Simulation summary

* CaYS2 [P63/mmc], (11-20) surface, 7.7 Å film: DFT-r2SCAN γ_surf 1.08 J m⁻²
* SnBiSe [P3m1], neutral B interstitial, 24-atom cell, from the pure elements: BEEF-vdW (remark: doubtful: it includes the strain energy of another functional's geometry) formation energy 2.89 eV
* Cs2NaYbCl6 [Fm-3m], Ca substituting for Na, 1 in 4: DFT-PBEsol (remark: doubtful) substitution energy E_sub -4.00 eV
* RhNbBaAs2(100) surface [I-4m2], 6.1 Å film: MACE-MPA-0 (machine-learned potential) γ_surf 1.07 J m⁻²
* Sr2Au4AgGa3 [C222], Sn substituting for Ga (4-fold site), 1 in 9: DFT-HSE06 (remark: doubtful: it includes the strain energy of another functional's geometry) substitution energy E_sub -0.25 eV
* SrGeN2 [P21/c], (001) surface, 13.1 Å film: r²SCAN+SOC calculated bandgap 1.91 eV
* Rh4P4Se3S [R3]: DFT-r2SCAN strong-absorption onset (α = 10 μm⁻¹) 1.905 eV, R(589 nm) 52.38 %, n at 589 nm 5.849, extinction coefficient κ (λ = 589 nm) 1.490, n at 193 nm 1.532, extinction coefficient κ (λ = 193 nm) 2.313
* InPd3La2Si4 [P-4m2]: DFT-r2SCAN unit-cell edge length a 4.292 Å, lattice constant c 10.41 Å
* ZnRa2TeO6 [Fm-3m], Zn-site Cu, 1 in 4: DFT-HSE06 calculated ε(lowest unoccupied) − ε(highest occupied) 2.283 eV, net spin magnetization integrated over the cell 1 μB, maximum site-projected spin moment 0.813 μB
* SrPtSn3 [Fmm2]: DFT-r2SCAN average volume per atom 26.3 Å^3/atom
* TaBa2As3 [Cmcm]: DFT-HSE06 average DOS within approximately ±0.4 eV of the Fermi level 0.222 states/eV per atom
* Nb2CoIr [Pmn21]: MACE-MPA-0 (machine-learned potential) (remark: doubtful: it relaxed to a cell whose proportions differ from the given one's by over 8%) average volume per atom 15.8 Å^3/atom
* Ca4S3(10-11) surface [R-3m], 10.2 Å film: PET-OMat-S (machine-learned potential) γ_surf 0.81 J m⁻²
* TiZr2HfS8 [Pm], nanosheet, 1 layer: rVV10 VBM depth below vacuum 6.43 eV
* Ta3Mo3Al2C4 [P-3m1], neutral Ta vacancy (3-fold site), 48-atom cell: r²SCAN+SOC (remark: doubtful: the cells may differ in a second way, such as a distortion that only some of them made, so their differences needn't come from the stated change) average DOS within approximately ±0.4 eV of the Fermi level 0.417 states/eV per atom
* YSbS3 [P21/m], (010) surface, 12.2 Å film: DFT (LDA) (remark: doubtful: it includes the strain energy of another functional's geometry) γ_surf 0.73 J m⁻²
* Mn3Sn2 [R-3m], (10-11) surface, 4.5 Å film: PBEsol+DMFT (remark: not the ground state) calculated bandgap 0.00 eV
* Pt2Zn4AlSi, (11-20) film, about 10 Å thick (on the ordered crystal's own axes), with Pd for the outermost Pt: DFT-r2SCAN E_vac − EF 4.77 eV
* Ca2Ge3O8 [C2/m]: DFT-r2SCAN formation energy -2.36 eV atom⁻¹
* Ni3IrB2 [C2/m]: HISS calculated bandgap 0.00 eV
* orthorhombic Pt3Si(100) surface, 11.0 Å film: DFT-r2SCAN E_vac − EF 5.04 eV
* Ga3P2As [Pmn21], neutral P interstitial, 24-atom cell, from the pure elements: DFT-HSE06 (remark: doubtful: it includes the strain energy of another functional's geometry) formation energy 3.82 eV
* Al3Ni2Ru(101) surface [P4/mmm], 5.6 Å film: DFT-PBEsol γ_surf 2.61 J m⁻²
* AlBAs2(100) surface [P-4m2], 16.4 Å film: r²SCAN+D3(BJ)-ATM electron affinity (EA) 4.49 eV
* Zn4InMgCa [I-4m2]: SCAN (remark: doubtful: it includes the strain energy of another functional's geometry) CaMg2Zn4–CaIn2Zn4 mixing energy (I4/mmm endmembers as reference) -43.60 meV/atom
* In4SbP3 [P-43m]: DFT-r2SCAN average electron effective mass 0.04 m_e
* FePt3Ni12 [I4/mmm], neutral Ni-on-Pt antisite (site 1 of 2), 32-atom cell, from the pure elements: MACE-MPA-0 (machine-learned potential) formation energy 0.37 eV
* Ta3Co4Ge2Si2 [Immm]: PBEsol+DMFT long-time d-shell moment in the paramagnet (maximum over sites) 0.125 μB, maximum instantaneous local moment of a d shell 1.377 μB, quasiparticle mass enhancement 1/Z 1.246
* ScSb3S6 [P21/m], S-site Cl (site 4 of 6), 1 in 24: MACE-MPA-0+D3(BJ) (machine-learned potential) substitution energy E_sub -0.51 eV
* AuK5P2(11-20) surface [R-3m], 8.3 Å film: DFT-HSE06 electron affinity (EA) 2.31 eV
* GaCaBa(101) surface [P4/nmm], 4.3 Å film: DFT-PBEsol average DOS within approximately ±0.2 eV of the Fermi level 1.495 states/eV per atom
* BaCaMnTe3 [Cmcm], Bi substituting for Te (6-fold site), 1 in 18: r²SCAN+rVV10 (remark: not the ground state) calculated largest gap near EF 0.642 eV, calculated ε(lowest unoccupied) − ε(highest occupied) 0.000 eV